DFT results

We ran r2SCAN shifted to the HSE06 gap on KMnTiSe3 (P-1) and found that its index of refraction at 589 nm approximately perpendicular to the bc-plane is 2.46, its principal refractive index at 589 nm (11° from b) is 2.75 and its n at 589 nm along the indicatrix axis 12° from the crystallographic c axis is 3.03.